Calculated properties

HISS run on baddeleyite-type HfO2, Ir-for-Hf substitution, N↑ − N↓ equivalent to 0 μB at q = +1 and 1 μB at q = 0 (remark: the spin is unsure; a lower electronic state was found; such values missed their lab check) finished: Franck–Condon relaxation energy in charge state +1 after a vertical transition from charge state 0 = 1.52 eV, Huang–Rhys factor on the q = +1 potential energy surface, starting from the q = 0 structure = 35, energy of the effective phonon mode at charge +1, 1D configuration coordinate for the +1/0 transition = 39 meV, Franck–Condon relaxation energy in charge state 0 after a vertical transition from charge state +1 = 1.64 eV, Huang–Rhys factor on the q = 0 potential energy surface, starting from the q = +1 structure = 62, energy of the effective phonon mode at charge 0, 1D configuration coordinate for the +1/0 transition = 23 meV
DD-r²SCAN run on α-quartz SiO2 [P3221], Au on Si's site, net spin 0 μB at charge -1 and 1 μB at charge -2 (remark: a lower electronic state was found; such values missed their lab check) finished: Franck–Condon relaxation energy in charge state -1 after a vertical transition from charge state -2 = 2.41 eV, Franck–Condon relaxation energy in charge state -2 after a vertical transition from charge state -1 = 2.38 eV